{"compound": "ZrHfCSe", "space_group": "P-6m2", "method": "PBEsol", "DOS within ~0.2 eV of E_F [states/eV per atom]": 0.177, "Hill shear modulus [GPa]": 119.2, "Young's modulus (Voigt–Reuss–Hill average) [GPa]": 289.8, "C11 [GPa]": 302.2, "C12 [GPa]": 85.67, "C13 [GPa]": 108.3}
{"compound": "Al3AuPd2", "space_group": "P4/mmm", "system": "using the Pd2NiAl3 cell parameters", "method": "PBEsol", "DOS within ~0.2 eV of E_F [states/eV per atom]": 0.237, "direction-averaged ω_p [eV]": 7.913, "Drude ħω_p (ab-plane component) [eV]": 8.045, "ω_p ∥ c [eV]": 7.643, "orientation-averaged ρλ product [10⁻¹⁶ Ω m²]": 9.159, "bulk resistivity × MFP, basal plane [10⁻¹⁶ Ω m²]": 8.851}